A (100)-oriented surface of AgAlO2 (Pna21) (8.0 Å film) was studied in r2SCAN, where its E_vac − E_VBM equals 5.54 eV.